DFT results

CuGa2AsSe2 (space group I-4m2, tetragonal), Si_Ga defect
functional: DD-RSH-CAM
E(+1/0) - E_VBM: 1.19 eV
E_CBM - E(+1/0): 0.00 eV